1. ordered Ge₀.₈Sn₀.₂ (space group C2/m): GFN1-xTB (tight binding) average volume per atom 25.7 A^3/atom
2. bcc Fe (space group Im3̄m), +4.5% (111) biaxial strain: DFT (LDA) total magnetic moment per atom 2.32 Bohr magnetons per atom [experiment: unstrained Fe (bcc, Im-3m): saturation moment per atom = 2.2 μB (0 K)]
3. CSi3 (space group R3m): MACE-MPA-0 (machine-learned potential) average volume per atom 14.7 A^3/atom
4. Mg₂ZrGeO₆ (space group R3): DFT-PBE (remark: doubtful) orientationally averaged effective hole mass (harmonic average) 1.732 m0
5. Co₈Pt₄Ge₅ (space group I4/m): DFT-PBE total magnetic moment per atom 0.32 Bohr magnetons per atom
6. W3MoS2Se6 (space group P3m1): GLLB-SC (remark: doubtful) m_e* 0.74 m0
7. Mo₂F₅ (space group C2/c): DFT-HSE06 (remark: not the ground state) highest spin magnetic moment among all atomic sites 2.146 μB
8. M'-YTaO₄ (space group P2/c), (010) plane strained biaxially by +2%, remaining dimensions unchanged: DFT-PBE (remark: doubtful) orientationally averaged effective hole mass (harmonic average) 2.252 m0
9. TaRuCoAl (space group P4mm), at 4 GPa: DFT-PBEsol wavenumber of the lowest-lying optical phonon at the Brillouin zone centre (negative if imaginary) 147.7 cm-1
10. SiZr3O8 (space group Pmm2): DFT-PBE E_form -3.00 eV/atom
11. Ta3Mo2VC6 (space group Pm): DFT-PBE E_form -0.37 eV/atom
12. Ca₂LaSiP (space group P4mm): SevenNet-0 (machine-learned potential) wavenumber of the lowest-lying optical phonon at the Brillouin zone centre (negative if imaginary) 28.86 cm-1